First-principles data

crystal	symmetry	case	theory	remark	result
rutile GeO2	P42/mnm	F migration by the interstitial mechanism, path: the lowest for long-range travel along one line, charge -1	DFT-PBEsol	not checked against measurements	migration energy ΔE_m 0.12 eV
iridium monosilicide (IrSi)	Pnma, #62	complex of one Ir atom on an Si site and one Si vacancy	RPBE	the same calculation in r2SCAN missed its lab check on diffusion in compounds; the perfect crystal would probably distort at 0 K; a lower path may exist; the crystal distorts easily, so it may depend on the cell	a-axis diffusion barrier 1.55 eV; migration barrier along the a axis relative to the lowest metastable state on the path 1.49 eV; c-axis migration barrier 1.55 eV; migration barrier along the c axis relative to the lowest metastable state on the path 1.49 eV
ordered Hf₀.₅Zr₀.₅O₂	Pc, #7	migration of the nitrogen interstitial, an ordered alloy, path: the lowest for long-range travel along one line, charge -3	DFT-r2SCAN	not checked against measurements	migration energy ΔE_m 1.27 eV
tungsten silicide (WSi₂)	I4/mmm, #139	vacancy-mediated migration of aluminum, occupying the Si lattice site, associated with a missing Si atom	RPBE on r2SCAN geometries	not checked against measurements; activation energies built on it missed their lab check	migration energy in the (001) plane 0.59 eV; upper bound on the migration barrier for three-dimensional diffusion 1.74 eV; energy of the highest solute–vacancy exchange transition state above the lowest-energy solute–vacancy pair 0.53 eV